Simulation summary

We ran hybrid DFT (HSE06) on the Ca_Zr-N_O complex in monoclinic ZrO2 (space group #14) (remark: Ca_Zr–N_O(+5) may not be converged; the host may rearrange around Ca_Zr(0)) and found that its complex binding energy (Ca_Zr[0] + N_O[5+] → (Ca_Zr-N_O)[5+], isolated defects minus complex) is 1.13 eV.
We ran hybrid DFT (HSE06) on Nb on Hf's site next to interstitial O in monoclinic HfO2 (space group P21/c) (remark: the host may rearrange around Nb_Hf–O_i(-3)) and found that its complex binding energy (Fermi level at the conduction band minimum, isolated defects minus complex) is -0.07 eV.
When the Zr_Ga-V_O complex in beta-Ga2O3 (space group #12) is calculated with hybrid DFT (HSE06) (remark: Zr_Ga–v_O(+3) is lower with its parts further apart), the complex binding energy (Zr_Ga[+] + V_O[2+] → (Zr_Ga-V_O)[3+], isolated defects minus complex) is -1.05 eV.
We ran DFT (r2SCAN) on a vacancy of Ge next to a vacancy of Ge in diamond-cubic Ge (space group Fd-3m) and found that its complex binding energy (V_Ge[2-] + V_Ge[-] → (V_Ge-V_Ge)[3-], isolated defects minus complex) is 1.17 eV and its complex binding energy (V_Ge[2-] + V_Ge[2-] → (V_Ge-V_Ge)[4-], isolated defects minus complex) is 0.93 eV.
We ran hybrid DFT (HSE06) on the Al_Si-C_O complex in low quartz (SiO2) (remark: Al_Si–C_O(-3) is lower with its parts further apart; Al_Si–C_O(-3) may not be converged) and found that its complex binding energy (Al_Si[-] + C_O[2-] → (Al_Si-C_O)[3-], isolated defects minus complex) is -2.17 eV.
We ran hybrid DFT (HSE06) on the Cl_O-La_Al complex in alpha-Al2O3 (remark: Cl_O–La_Al(-1) is lower with its parts further apart; the host may rearrange around Cl_O–La_Al(-1); the host may rearrange around Cl_O(-1)) and found that its complex binding energy (Fermi level at the conduction band minimum, isolated defects minus complex) is 0.50 eV.
We ran hybrid DFT (HSE06) on the N_O-V_O complex in rhombohedral LaAlO3 and found that its complex binding energy (Fermi level in the middle of the gap, isolated defects minus complex) is 0.58 eV and its complex binding energy (Fermi level at the conduction band minimum, isolated defects minus complex) is 0.18 eV.
We ran hybrid DFT (HSE06) on As on C's site next to P on C's site in C (space group Fd-3m) (remark: As_C–P_C(0) is lower with its parts further apart) and found that its complex binding energy (neutral pair from neutral constituents, isolated defects minus complex) is 0.32 eV.